compound & symmetry & case & method & remark & result \\
\hline
rutile SnO2 & - & point defect Pt_Sn, ground-state configuration in each charge state & DD-r2SCAN & not checked against measurements & transition level above valence band (+1/0) 1.27 eV; pressure coefficient of the transition level's height above the valence band (+1/0) 7 meV/GPa; pressure coefficient of the transition level's depth below the conduction band (+1/0) 47 meV/GPa \\
α-cristobalite SiO2(101) with 4.9 single silanols per nm² & - & reaction Ga-O-H* + SiH(NMe2)3 → Ga-O-SiH(NMe2)2* + HNMe2 (next cycle's ligand exchange; following O-H* + GaMe3 → O-GaMe2* + CH4 and then O-GaMe2* + H2O → O-GaMe(OH)* + CH4 and then O-GaMe(OH)* + H2O → O-Ga(OH)2* + CH4; the grafted Ga is bonded to one O and one OH of the surface), 1.63 nm² cell & r2SCAN+rVV10 & not checked against measurements; the starting surface has a lower form & reaction energy (from the separated reactants to the separated products) -1.29 eV; reaction energy (from the separated reactants to the separated products, at the best site found) -1.35 eV \\
ordered In0.5Al0.5P & P-4m2 & point defect Ba_In & r2SCAN meta-GGA & - & unpaired electrons (charge +1) 0.0; unpaired electrons (charge 0) 1; unpaired electrons (charge -1) 0.0; local moment on the Ba atom (charge 0, in its PAW sphere) 0.04 μB \\
the gas-phase reaction Ru(CO)4(PMe3) → Ru(CO)4 + PMe3 & - & - & a collision-limit estimate on PBE0-D3(BJ) & not checked against measurements & log10 of an upper bound on the high-pressure rate constant in s⁻¹ (200 °C) -2.0; log10 of an upper bound on the high-pressure rate constant in s⁻¹ (300 °C) 1.7 \\
amorphous In-Ga oxide (In:Ga = 2:1) & - & O atom (of a hydroxyl; neighbours In at 2.19 Å (which has 6 O), In at 2.20 Å (6 O), In at 2.34 Å (4 O); H at 0.974 Å; 0.97 Å from the defect) at interstitial H (charge -1; as a hydroxyl; nearest metals In at 2.5 Å, Ga at 2.6 Å, In at 2.6 Å, In at 2.7 Å and In at 3.3 Å) & r2SCAN meta-GGA & not checked against measurements; a learned potential made the glass; metals trap two of the electrons, and in HSE06 such forms are almost never as stable as charge +1; without the cell's charged background, about 0.2 eV higher per unit of positive charge; with the core hole its sign may differ & initial-state O 1s binding-energy shift (relative to its element's mean in the defect-free film) 0.38 eV; initial-state O 1s binding-energy shift (relative to the same atom without the defect) 0.02 eV \\
B-Nb2O5 & C2/c & point defect Cd_Nb & r2SCAN with HSE06 band edges & the host's gap is unsure; the carriers probably lie mostly on the host's atoms & transition level above valence band (+1/-3) 1.53 eV; transition level below conduction band (+1/-3) 2.53 eV \\
single C atom inserted into amorphous Ru37Ta37N26 & - & average over simulation cells, zero-point energy not included & RPBE on rescaled r2SCAN geometries & not checked against measurements; a cell of the glass isn't fully settled; a learned potential made the glass & solution energy at the most stable site (per atom, from diamond) -0.36 eV \\
near-interface Ga dangling bond backed by three N, HfO2 on GaN(0001) & - & 0.7 Å into the GaN from interface 1, the Ga face, (0001), of GaN against HfO2, total charge 0, reaction: Ga-H → bare Ga + H on a nearby anion & r2SCAN meta-GGA & one path at one site in one model; the products have a lower arrangement; not checked against measurements & reverse barrier 0.08 eV; reaction energy (final less initial state) 2.02 eV \\
diamond(111), with one H on each top C atom & - & recoil ejection of C from the surface, one trajectory following a 25.55 eV push of C directly away from the surface along its normal, 4 C-C bonds holding it, 1.59 Å beneath the uppermost atom, 0.88 nm² cell at 0 K & r2SCAN molecular dynamics & - & force pulling the C back (at 39.54 fs) -0.21 eV/Å; force pulling the C back (at 51.78 fs) 0.12 eV/Å; force pulling the C back (at 63.2 fs) 0.13 eV/Å \\
surface-hydroxylated m-HfO2(-111) (2.3 OH_t and 2.3 OH_br per nm²) & - & C atom (bonded to 2 F, and to O and Hf of the surface) of intact adsorbed CF2, adsorbate coverage of 0.76 per nm² & PBEsol ΔSCF on r2SCAN+rVV10 geometries & not checked against measurements; at best metastable, as a reacted form is lower; a bond of the surface opens & core-level C 1s binding-energy shift (relative to C bonded to 2 F in gaseous CF2) -4.38 eV \\
gas-phase reaction Ga(C2H5)(NH2)2 + NH3 → Ga(NH2)3 + C2H6 & - & - & transition-state theory with Eckart tunneling on CCSD(T)//ωB97X-D3(BJ) & the same calculation in ωB97M-V missed its lab check on rates; its basis overbinds saddles with such heavy atoms, so the barrier is probably too low & log10 of the rate constant in cm³ molecule⁻¹ s⁻¹ (100 °C, high-pressure limit) -28.6; log10 of the rate constant in cm³ molecule⁻¹ s⁻¹ (200 °C, high-pressure limit) -25.7; log10 of the rate constant in cm³ molecule⁻¹ s⁻¹ (300 °C, high-pressure limit) -23.6; log10 of the rate constant in cm³ molecule⁻¹ s⁻¹ (400 °C, high-pressure limit) -22.1 \\
Ge dangling bond with mixed back-bonding (two Si, one Ge) near SiO2-covered relaxed Si0.75Ge0.25(001) & - & 0.9 Å into the Si0.75Ge0.25 from interface 1, total charge 0, reaction: Ge• + HF → Ge-F + H & HSE06 hybrid DFT & one path at one site in one model; the released atom ends up bonded, not free; not checked against measurements & energy of the initial state relative to the neutral dangling bond alone and HF in the gas -0.05 eV; energy of the transition state relative to the neutral dangling bond alone and HF in the gas 1.34 eV \\
SiH2I2/PtSi(011) (b < a < c setting, Si-terminated) with 17.7 Pt/nm² preadsorbed & - & slab cell with a surface area of 1.58 nm² & rev-vdW-DF2 & this method missed its lab check on clean surfaces; an adsorbed state may be short-lived; it may split as it lands & adsorption energy (negative if bound) -1.35 eV; change in adsorption energy from the clean surface (positive if weaker) -0.77 eV \\
shorted FeCAP made of (001)-oriented Pca21 ZrO2 and Mo(110) electrodes & - & 8 cation planes thick, bcc Mo strained to fit the film, abrupt single-domain model, polarization counted from cubic fluorite, with 1 O removed for each outermost cation at its top interface, polarized away from the top interface & RPBE on r2SCAN+rVV10 geometries & not checked against measurements & shift of the top interface's electron barrier from the stoichiometric interface's -0.19 eV \\
a single Na adatom on W(100) & - & - & transition-state theory on PBEsol with r2SCAN+rVV10's prefactor & the same calculation in r2SCAN+rVV10 missed its lab check on barriers & rate per path of hopping in the second easiest direction (25 °C) 3.2e+09 s⁻¹; rate per path of hopping in the second easiest direction (100 °C) 1.2e+10 s⁻¹; rate per path of hopping in the second easiest direction (250 °C) 5.2e+10 s⁻¹ \\
SiH3SiHSiH3 on NiSi(111) with mixed Ni/Si termination and an iPr-amd precoverage of 1.3 per nm² & - & 1.54 nm² cell, iPr-amd: N,N'-diisopropylacetamidinate & r2SCAN+rVV10//rev-vdW-DF2 & the same calculation in rev-vdW-DF2 missed its lab check on clean surfaces; an adsorbed state may be short-lived; the clean surface's cell may differ in width & change in adsorption energy from the clean surface (positive if weaker) 0.15 eV \\
TiSi2 & Fddd & free-standing 2.98 nm thick (001) film, with a the shortest axis and c the longest, 14 atomic layers, with 5.1 N atoms/nm² adsorbed in an ordered layer on the top face, 300 K, current along [1-10], by projection on atomic spheres & r2SCAN meta-GGA & magnetic here, unlike the bulk, perhaps spuriously; functionals differ widely on its moments & share of the ballistic conductance (layer 12 from the top, Ti/Si) 6.2 %; share of the ballistic conductance (layer 13 from the top, Ti/Si) 5.7 %; share of the ballistic conductance (layer 14 from the top, Ti/Si) 10.2 % \\
amorphous ternary oxide containing indium and gallium in a mole ratio of 3 to 1 & - & In atom (bonded to 5 O and 1 H; to 6 O without the defect; 2.07 Å from the defect) at an O vacancy holding one H (charge +1; as H on metal; the missing O was bonded to 4 In; nearest metals In at 2.0 Å, In at 2.2 Å, In at 2.4 Å, In at 2.6 Å and In at 3.3 Å) & HSE06 on r2SCAN geometries & such values missed their lab check, which had only other elements; a learned potential made the glass & quadrupole coupling C_Q of ¹¹⁵In 187 MHz \\
surface reaction Ti(CH3)Cl3* + H* → TiCl3* + CH4* on the Al-terminated Al3Ti(110) surface & - & - & r2SCAN+rVV10//rev-vdW-DF2 & this method puts whole depositions too far uphill; may include the slab's own magnetism & reaction energy (each species adsorbed separately) -0.18 eV \\
Si-O scission by OH⁻(aq) in SiF3-OTi(OH)3 (Ti silicate cluster) & - & 3 extra explicit H2O, [etchant] = 1 M, associative pathway & LC-ωPBE-D3(BJ)/SMD//B3LYP-D4 & this method missed its lab check; in ωB97M-V/SMD it lies below a neighboring minimum, so is no barrier from that side; includes the metal's uptake of water; the metal may hold too few waters; forms with a further bridge, which can be much lower, were left out & Gibbs energy of the third transition state relative to the separated reactants (H transfer, 25 °C) -40.5 kJ/mol \\
(100) surface of Si0.5Ge0.5 with each dimer capped by OH at silicon and H at germanium, the groups alternating sides along the row & - & C atom (in C2H5Zn; bonded to 2 H, C and Zn) of the adsorbed product of the step O-H* + ZnEt2 → O-ZnEt* + C2H6, adsorbate coverage of 0.82 per nm² & HSE06 ΔSCF on r2SCAN+rVV10 geometries & its lab check passed, but had no case like this; one random arrangement of the alloy; the product may have lower forms & core-level C 1s binding energy (from the vacuum level of the adsorbate-free surface, calibrated to one measured line) 288.93 eV \\
bare Si(100), with buckled dimers (p(2×2)) & - & C atom (in C2H6N; bonded to 3 H and N; one of 2 alike) of the adsorbed product of the step Ti(NMe2)4 → Ti(NMe2)3* + NMe2*, coverage 0.85 per nm² & r2SCAN on r2SCAN+rVV10 geometries & the product may have lower forms & Bader charge of C (ground state) 0.37 e; Bader charge of C (with the core hole, counting its charge) -0.78 e; adsorbate's gain of Bader electrons with the core hole (which overstates the charge transfer) 0.15; range of the initial-state C 1s shifts over the like atoms (highest less lowest) 0.24 eV \\
the reactant complex of the gas-phase protolysis Nb(N(CH3)2)5 + CH3CH(CH3)OH → Nb(CH3CH(CH3)O)(N(CH3)2)4 + HN(CH3)2 & - & singlet & ωB97X-D3(BJ) & - & entropy at 298 K and 1 bar relative to the separated reactants -189.9 J/(mol K); total Hirshfeld charge on the first reactant's atoms -0.16 e \\
Al1 N1 & - & v_N-Ca_Al pair, charge -1, spin 1/2, about C1 symmetry, nucleus: Ca with 4 N at 2.20 to 2.95 Å, part of the defect, 2.94 Å from the atom with the most spin & r2SCAN on HSE06 geometries & - & quadrupole coupling eQVzz/h of ⁴³Ca 1.47 MHz; net spin on the atom (in its Voronoi cell) 0.140 electrons \\